Computed values

We ran r2SCAN meta-GGA on CuDyGe (P6_3mc) and found that its longitudinal sound velocity is 4.36 km s⁻¹, its transverse elastic wave velocity is 2.53 km s⁻¹ and its Debye temperature (Θ_D) is 309 K.
When FeSi-type GaPd is calculated with AM05, the longitudinal sound velocity is 4.87 km s⁻¹, the transverse elastic wave velocity is 2.46 km s⁻¹ and the Debye temperature (Θ_D) is 337 K.